According to hybrid DFT (HSE06), the (1 1 0) face of Hf<sub>5</sub>Pd<sub>3</sub> (P4/mmm) (11.4 Å film) has a calculated E<sub>gap</sub> of 0.00 eV. According to HSEsol, the (100) surface of BaInSb (Pnma) (8.2 Å film) has a calculated E<sub>gap</sub> of 0.00 eV. At the DFT (r2SCAN) level, Ba<sub>3</sub>As<sub>2</sub>S<sub>8</sub> (P-3m1) shows a calculated E<sub>gap</sub> of 1.58 eV. According to hybrid DFT (HSE06), the (0 1 0) face of ScZr<sub>5</sub>N<sub>6</sub> (C2/m) (9.6 Å film) has a calculated E<sub>gap</sub> of 0.00 eV. According to vdW-DF-C09, the (001) surface of Ni5Ga6 (Immm) (11.9 Å film) has a calculated E<sub>gap</sub> of 0.00 eV. At the rVV10 level, a sheet of BiSb<sub>5</sub>Se<sub>6</sub>Te<sub>3</sub> (Cm) (1 layer) shows a calculated E<sub>gap</sub> of 0.72 eV. According to GLLB-SC, the (1 0 0) face of Ge<sub>5</sub>Si (C2/m) (11.9 Å film, hydrogen-capped) has a calculated E<sub>gap</sub> of 1.31 eV. According to RS-DDH, silicon disulfide (P4<sub>2</sub>/nmc) has a calculated E<sub>gap</sub> of 2.99 eV.